WCu4 (space group R-3m) by PBEsol → elastic constant C33 307.8 GPa, elastic constant C44 63.72 GPa, Poisson's ratio (Hill average) 0.429, longitudinal speed of sound in a polycrystal 4.397 km/s, transverse speed of sound in a polycrystal 1.550 km/s, elastic Debye temperature 225.7 K
Mg2CaGe2 (space group I4/mmm) by PBEsol → elastic constant C33 105.2 GPa, elastic constant C44 11.46 GPa, Poisson's ratio (Hill average) 0.326, longitudinal speed of sound in a polycrystal 4.731 km/s, transverse speed of sound in a polycrystal 2.406 km/s, elastic Debye temperature 286.6 K
AlNi2AgTe4 (space group I-42m) by PBEsol → elastic constant C33 72.89 GPa, elastic constant C44 13.84 GPa, Poisson's ratio (Hill average) 0.417, longitudinal speed of sound in a polycrystal 3.605 km/s, transverse speed of sound in a polycrystal 1.359 km/s, elastic Debye temperature 155.5 K
Hf2V3Rh (space group R-3m) by r2SCAN → elastic constant C33 293.3 GPa, elastic constant C44 84.66 GPa, Poisson's ratio (Hill average) 0.324, longitudinal speed of sound in a polycrystal 5.169 km/s, transverse speed of sound in a polycrystal 2.637 km/s, elastic Debye temperature 348.2 K